With OFR2, we obtain for MnAu2Sn (Fm-3m) a net magnetic moment of 1.1 μB/atom.

Calculations on C24H20ClNO2Te2 (P-1) with r2SCAN+D3(BJ) yield a volume of 11 Å³/atom.